Calculated properties

DFT-PBEsol gives Li₂TiTeO₆ in R3, #146 (remark: doubtful) an effective mass of electrons of 1.09 m_0.
SCAN+rVV10 gives BaSr2CaO4 in P4/mmm an effective mass of electrons of 0.53 m_0.
HSE06+D3 predicts that NaTaBr₆ in C2/m, #12 (remark: doubtful) has an effective mass of electrons of 1.37 m_0.
DFT-PBEsol predicts that Sr₃SnGe₂F₁₈ in Immm, #71 has an effective mass of electrons of 0.85 m_0.